DFT results

formula & symmetry & case & functional & mean outward shift of the defect site's first shell of neighbours [Å] & largest shift of a host atom [Å] \\
\hline
tetragonal CuO2Sn & P4mm & Sn_Cu^{0} center, simulation box of 32 atoms & PBE+D3(BJ) & 0.003 & 0.262 \\
rock-salt PbTe & Fm-3m & V_Pb^{0} center, simulation box of 32 atoms & DFT-PBEsol & 0.006 & 0.031 \\
rhombohedral C2HfSi & R3m & V_Si^{0} center, simulation box of 28 atoms & DFT-PBE & 0.447 & 0.545 \\
half-Heusler FeSbTa & F-43m & Sb_Fe^{0} center, simulation box of 24 atoms & DFT-r2SCAN & 0.207 & 0.242 \\
monoclinic GeN8Si2Sn3 & Pm & Ge_Si^{0} center (site 2 of 2), simulation box of 28 atoms & DFT-PBE & 0.090 & 0.115 \\
IrPt2PdSi4 & Pm & neutral Si vacancy (site 3 of 4), under +2% of biaxial strain in the (001) plane (on the ordered crystal's own axes), 32-atom cell & DFT-PBE & 0.004 & 0.155 \\
Zn5S3SeTe & Cm & neutral S vacancy (site 3 of 3), 30-atom cell & DFT-PBE & -0.198 & 0.830 \\
Ti2GaAl & Cmmm & neutral Al vacancy, under +0.75% of biaxial strain in the (100) plane ({100} on the underlying tetragonal axes), 32-atom cell & DFT-PBEsol & -0.011 & 0.049 \\
A15 Cr3Pt & - & V_Pt^{0} center, simulation box of 32 atoms & DFT-PBEsol & -0.152 & 0.154 \\
GeSiO4 & I-4 & neutral Si vacancy, 30-atom cell & DFT-r2SCAN & -0.206 & 0.898 \\
monoclinic IrMoSi4Ti2 & Pm & V_Si^{0} center (next to 2 Ir, 1 Mo, 2 Si and 4 Ti), simulation box of 32 atoms & DFT-PBE & -0.011 & 0.167 \\
TiSi & Cmmm & neutral Si-on-Ti antisite, under +0.8% of biaxial strain in the (010) plane, 32-atom cell & DFT-PBEsol & -0.033 & 0.226 \\
monoclinic Cd4Hg2SSe5 & Cm & V_Cd^{0} center (site 1 of 4), simulation box of 36 atoms & DFT-r2SCAN & -0.216 & 0.273 \\
monoclinic Ge2SiSn & Cm & V_Sn^{0} center (site 2 of 3), simulation box of 36 atoms & DFT-PBEsol & -0.686 & 2.051 \\
zinc-blende AsIn & - & V_In^{0} center, simulation box of 32 atoms & DFT (LDA) & -0.420 & 0.420 \\
A15 Mo3Os & Pm-3n & neutral Os-on-Mo antisite, 32-atom cell & DFT-r2SCAN & -0.005 & 0.034 \\
rhombohedral GaInO3 & R-3 & V_Ga^{0} center, simulation box of 40 atoms & DFT-PBEsol & 0.201 & 0.281 \\
triclinic As2BiO10Sb & P-1 & V_O^{0} center (site 3 of 5), simulation box of 28 atoms & DFT-PBE & 0.122 & 0.344 \\
orthorhombic Al2LaO6Y & Imm2 & Al_Y^{0} center, simulation box of 40 atoms & DFT-r2SCAN & -0.304 & 0.555 \\
rhombohedral Ge7Si6Sn & R3 & Sn_Si^{0} center (site 1 of 2), simulation box of 28 atoms & DFT-PBEsol & 0.170 & 0.172 \\
A15 Mo3Si & Pm-3n & neutral Si vacancy, 32-atom cell & DFT (LDA) & -0.029 & 0.029 \\
cubic AgAuTi6 & Fm-3m & Ag_Ti^{0} center, simulation box of 32 atoms & DFT-PBE & -0.003 & 0.010 \\
orthorhombic BeSiZr & Cmcm & V_Si^{0} center, (10-10) biaxial strain ε = +0.75% (indexed on the ordered crystal's axes), 24 atoms per cell & DFT-PBEsol & -0.140 & 0.170 \\
TaWSe3Te & P3m1 & neutral Te-on-Ta antisite, 24-atom cell & rVV10 & 0.181 & 0.235 \\